DFT results

[PET-MAD-S 1.6 (machine-learned potential)] orthorhombic RbNa2H3 (Immm, no. 71), +1.5% [001] uniaxial strain (remark: without LO-TO splitting): top zone-centre optical mode = 876 cm^-1
[GGA-PBEsol] tetragonal Ti3Pd5 (P4/mmm, no. 123), (001)-plane biaxial strain: -1.5% (remark: without LO-TO splitting): top zone-centre optical mode = 266 cm^-1
[GGA-PBEsol] trigonal MgAgCl3 (P-31m, no. 162), (11-20)-plane biaxial strain: -1.2% (remark: without LO-TO splitting): top zone-centre optical mode = 303 cm^-1
[GGA-PBEsol] rhombohedral FrFeF6 (R-3, no. 148), at the lattice parameters of FrOsF6 (remark: without LO-TO splitting): top zone-centre optical mode = 662 cm^-1